GW (G0W0 from PBE) run on PbSnS2 in Pmn21, #31, 2 + 2 superlattice finished: computed band gap = 1.26 eV; vs experiment: PbSnS2 (Pnma): optical gap = 1.05 eV
r2SCAN run on HCdOBr in P63mc, #186 (remark: doubtful: it includes the strain energy of another functional's geometry) finished: formation energy = -1.17 eV/atom
rev-vdW-DF2 run on TiHfGe2 in Amm2, #38 finished: volume = 17.7 Å³/atom
HSEsol run on ScInSTe2, two-dimensional crystal finished: computed band gap = 0.73 eV
PBEsol run on Ta2CN in P-62m, 2 + 2 superlattice finished: computed band gap = 0.00 eV
LDA run on zirconium nitride bromide (ZrNBr), two-dimensional crystal finished: computed band gap = 1.60 eV
PBEsol run on Ga3AlN2SbP in Cm, 1 + 1 superlattice finished: volume = 17.3 Å³/atom
revPBE run on Co2WMoTa4 in P4/mmm, #123, 1 + 1 superlattice (remark: doubtful: it includes the strain energy of another functional's geometry) finished: formation energy = -0.11 eV/atom
LDA run on BiScSe2Te, two-dimensional crystal, two layers, turned 180°, Te over a deeper Se finished: work function = 6.39 eV
SCAN run on MoZr2HfC2N2 in Cm, #8, 1 + 1 superlattice finished: density of states within about 0.4 eV of the Fermi level = 0.408 states/eV per atom
MACE-MPA-0 (machine-learned potential) run on PtNiPd2Ge4 in Pm, #6, 1 + 1 superlattice finished: shear modulus (Hill average) = 44.23 GPa, Young's modulus (Hill average) = 118.5 GPa, highest zone-centre vibration of the computed cell = 231.8 cm⁻¹, Poisson's ratio (Hill average) = 0.340, longitudinal speed of sound in a polycrystal = 4.300 km/s, transverse speed of sound in a polycrystal = 2.118 km/s
MS2 run on W2Ta2GeSi7 in Imm2, #44, 1 + 1 superlattice finished: computed band gap = 0.00 eV
BLYP run on CdLaLiSb2 in Pmmm, #47 finished: density of states within about 0.4 eV of the Fermi level = 0.409 states/eV per atom
PBEsol run on Ga4SbAs3 in P3m1, #156 finished: formation energy = -0.23 eV/atom
PBEsol run on RuMo2TiCN in Imm2, #44, 1 + 1 superlattice finished: volume = 11.7 Å³/atom
LDA run on orthorhombic CaCl2 in Pnnm (remark: doubtful) finished: hole mass (harmonic mean over directions) = 1.098 m_e